DFT results

With PBEsol on HSE06 geometries, we obtain for a phosphorus-on-gallium antisite (P_{Ga}) in GaP (charge +1, spin 1/2, about C3v symmetry, nucleus: Ga with 4 P at 2.34 to 2.39 Å, 6.14 Å from the atom with the most spin, mean of 3 alike) (remark: the isotropic part lacks core polarization) an isotropic hf interaction constant a of ⁶⁹Ga of 42.5 MHz and a ⁶⁹Ga anisotropic hyperfine parameter b (A∥ = a + 2b) of 2.26 MHz.
Calculations on the reaction (CH3)2NNH2* → N(CH3)2* + NH2* on Ru(0001) precovered with 1.3 PhEt per nm² (1.59 nm² cell, PhEt: ethylbenzene) with harmonic transition-state theory on RPBE//rev-vdW-DF2 (remark: any barrier to entering the layer is left out; may be too fast, as any rise to the separated fragments isn't counted) yield a log10 of the unblocked reaction probability per gas-surface encounter at 300 °C (no blocking by the layer) of -8.7.
Calculations on the reaction HI(g) → I(surface) + 1/2 H2(g) on initially bare 4H-SiC(11-20) slab + 1.9 I nm⁻² (periodic surface cell, 1.07 nm² in area) with RPBE//r2SCAN+rVV10 (remark: r2SCAN+rVV10 missed its lab check on metals) yield an average ΔE of reaction over the coverage range from zero to the present coverage of -0.94 eV.
Calculations on H2O(a) → OH(a) + H(a) on the Rh(211) surface with a preadsorbed chlorine density of 5.6 atoms/nm² (slab area 1.07 × 10⁻¹⁴ cm² per cell) with optB88-vdW//rev-vdW-DF2 (remark: the same calculation in rev-vdW-DF2 missed its lab check on clean surfaces' barriers) yield a barrier height from the adsorbed reactant to the transition state of 1.15 eV, an E_TS − E(separately adsorbed products) of 0.69 eV, a TS energy vs. gas-phase reactant of 0.40 eV and a difference in gas-referenced transition-state energy between the covered and clean surfaces (covered − clean) of 0.36 eV.